Within PBEsol, tetragonal CaLaS₂(110) (P4/mmm) (14.3 Å slab) is found to have a N(E) within ~0.2 eV of EF of 0.367 states/eV per atom.
RhPt4 (R-3m) was studied in PBEsol, where its N(E) within ~0.2 eV of EF equals 1.774 states/eV per atom.
Within PBEsol, the (110) surface of CrNi5Zn4 (P4/mmm) (7.3 Å film) (remark: doubtful) is found to have a N(E) within ~0.2 eV of EF of 0.639 states/eV per atom.
trigonal TiNb₃C₂As₂(112̄0) (P3m1) (8.2 Å slab) was studied in r²SCAN, where its N(E) within ~0.2 eV of EF equals 0.517 states/eV per atom.
A (10-10) film of SnAs (about 10 Å thick) was studied in r²SCAN (remark: doubtful), where its N(E) within ~0.2 eV of EF equals 0.391 states/eV per atom.
Within r²SCAN, a film, in (101̄1) orientation, of ZrB₂ (approximately 13 Å thick, with Ti on the outermost Zr sites) is found to have a N(E) within ~0.2 eV of EF of 0.223 states/eV per atom.
Within HSE06, orthorhombic Ir₅Pt (Cmmm) is found to have a N(E) within ~0.2 eV of EF of 0.771 states/eV per atom.
Within r2SCAN+rVV10, the (001) surface of V4W5 (C2/m) (19.5 Å film) is found to have a N(E) within ~0.2 eV of EF of 0.774 states/eV per atom.
A sheet of V2Se (P4/nmm) (2 layers) was studied in r2SCAN+D3(BJ), where its N(E) within ~0.2 eV of EF equals 0.760 states/eV per atom.
The (100) surface of ScMnRuSi2 (I-4m2) (5.8 Å film) was studied in PBEsol, where its N(E) within ~0.2 eV of EF equals 0.644 states/eV per atom, its spin polarization near the Fermi level equals -10.65 % and its maximum spin magnetic moment on a single atom equals 3.040 μB.
Within HSE12s, the (100) surface of MgNi2Si2 (I4/mmm) (9.5 Å film) is found to have a N(E) within ~0.2 eV of EF of 0.302 states/eV per atom.
Within GAM, a film, in (110) orientation, of CaLaZnIn (approximately 8 Å thick, with Sr on the outermost Ca sites) is found to have a N(E) within ~0.2 eV of EF of 0.743 states/eV per atom.
tetragonal Ti₄MoN₄ (I4/m) was studied in PBEsol, where its N(E) within ~0.2 eV of EF equals 0.318 states/eV per atom.
The (110) surface of Hf5NbRu4 (P4/mmm) (9.1 Å film) was studied in PBEsol, where its N(E) within ~0.2 eV of EF equals 0.657 states/eV per atom.
Within mBEEF, the (101) surface of TiNb2Ga2 (P4/mbm) (12.4 Å film) is found to have a N(E) within ~0.2 eV of EF of 0.768 states/eV per atom.
The (110) surface of Sc2ZrZn (P4/mmm) (9.0 Å film) was studied in WC, where its N(E) within ~0.2 eV of EF equals 1.005 states/eV per atom.
Within HSE06, a (100) film of WPd3 (about 9 Å thick ({0001} on the underlying hexagonal axes), with Au for the outermost Pd) is found to have a N(E) within ~0.2 eV of EF of 0.568 states/eV per atom.
monoclinic AgAl(100) (C2/m) (8.2 Å slab) was studied in PBEsol (remark: doubtful), where its N(E) within ~0.2 eV of EF equals 0.328 states/eV per atom.
A film, in (100) orientation, of TiPdNiAu (≈8-Å-thick layer) was studied in HSE06, where its N(E) within ~0.2 eV of EF equals 0.563 states/eV per atom.
Within r2SCAN+D3(BJ), orthorhombic Pd₆CuAl₂(001) (Fmmm) (6.1 Å slab) is found to have a N(E) within ~0.2 eV of EF of 0.392 states/eV per atom.
Within r²SCAN, tetragonal SrScIn(100) (P4/nmm) (7.4 Å slab) is found to have a N(E) within ~0.2 eV of EF of 0.870 states/eV per atom.
tetragonal Y₂Sb(100) (P4/nmm) (8.8 Å slab) was studied in LDA, where its N(E) within ~0.2 eV of EF equals 1.198 states/eV per atom.
cubic RhInBi(110) (F4̄3m) (11.4 Å slab) was studied in PBEsol (remark: doubtful), where its N(E) within ~0.2 eV of EF equals 0.505 states/eV per atom.
The (11-20) surface of Mo2CoNiSi2 (R3m) (7.7 Å film) was studied in r²SCAN, where its N(E) within ~0.2 eV of EF equals 0.897 states/eV per atom.
hexagonal La₃NiSn(101̄0) (P6₃/mmc) (19.2 Å slab) was studied in PBEsol, where its N(E) within ~0.2 eV of EF equals 1.075 states/eV per atom.
orthorhombic Sc₃Cu(010) (Immm) (7.1 Å slab) was studied in r²SCAN, where its N(E) within ~0.2 eV of EF equals 1.681 states/eV per atom.
Within r²SCAN, monoclinic Pd₅Sn(100) (C2/m) (12.4 Å slab) is found to have a N(E) within ~0.2 eV of EF of 0.745 states/eV per atom.
tetragonal V₂RhPd₂(001) (I4/mmm) (9.4 Å slab) was studied in r2SCAN+D3(BJ), where its N(E) within ~0.2 eV of EF equals 0.678 states/eV per atom.
Within PBEsol, hexagonal ZrCu₃ (P6₃/mmc) is found to have a N(E) within ~0.2 eV of EF of 0.730 states/eV per atom.
Within r2SCAN+rVV10, rhombohedral RhCo₃Pt(112̄0) (R3m) (7.8 Å slab) is found to have a N(E) within ~0.2 eV of EF of 0.929 states/eV per atom, a spin polarization near the Fermi level of -52.78 % and a maximum spin magnetic moment on a single atom of 2.162 μB.
Within MS0, hexagonal Sc₃PdAl₃Si₂(101̄0) (P6̄2m) (22.8 Å slab) is found to have a N(E) within ~0.2 eV of EF of 0.333 states/eV per atom.
A (100) film of Ca3Mg2Zn2 (about 11 Å thick (on the ordered crystal's own axes), with Al for the outermost Mg) was studied in HSE06, where its N(E) within ~0.2 eV of EF equals 0.590 states/eV per atom.